[DFT-r2SCAN] Mg5In6Ga in Immm: density of states at the Fermi level = 0.36 per eV per atom
[r2SCAN+rVV10] KNa3Au2Bi2 in Pm: conduction-band effective mass = 0.28 m₀
[DFT-r2SCAN] NiPt5 in C2/m: density of states at the Fermi level = 1.05 per eV per atom
[r2SCAN+rVV10] SnPo in R3m: average net Bader charge per Sn atom = 0.49 e, average net Bader charge per Po atom = -0.49 e
[DFT-r2SCAN] Sr3Cu2 in R-3: PDOS(EF) of strontium 4d orbitals per eV per atom of Sr = 0.60, PDOS(EF) of copper 3d orbitals per eV per atom of Cu = 0.045
[r2SCAN+rVV10] Ba2ScAg3Sb4 in P-4m2: barium 5p occupation number per atom = 6.0, normalized first moment of the occupied Ba 5p projected density of states about EF = -14.44 eV, scandium 3d occupation number per atom = 1.9, normalized first moment of the occupied Sc 3d projected density of states about EF = -2.18 eV, silver 4d occupation number per atom = 9.8, normalized first moment of the occupied Ag 4d projected density of states about EF = -5.51 eV
[r2SCAN + spin-orbit coupling] BaHfF6 in R-3m: valence-band spin splitting Δv = 0.00 meV, valence-band spin-splitting strength αv = 0.00 eV Å, conduction-electron spin splitting = 0.00 meV, conduction-band spin-splitting coefficient α = 0.00 eV Å
[DFT-r2SCAN] Bi2CuSbS5 in Cmc2_1: enthalpy of formation = -0.32 eV per atom
[DFT-r2SCAN] FeSb2 in Pnnm: average net Bader charge per Fe atom = 0.10 e, average net Bader charge per Sb atom = -0.05 e
[r2SCAN+rVV10] Rb4AuCl3 in Cmmm: computed minimum direct band gap = 3.69 eV, computed energy gap including spin-orbit interaction = 3.59 eV
[r2SCAN shifted to the HSE06 gap] CsNa2BO3 in Pmmn: index of refraction along a at a wavelength of 589 nm = 1.67, n (E ∥ b, λ = 589 nm) = 1.65, RI at 589 nm (along c) = 1.67
[r2SCAN+U+rVV10] KMoH2Cl8 in P-1: in-plane hole mass = 5.4 m₀, hole DOS effective mass = 6.7 m₀, VB effective density of states at 300 K = 4.3e+20 cm^-3, separation of the two highest valence bands in the VBM spin channel = 0.31 eV, E_VBM − E_VBM(opposite spin) = 0.45 eV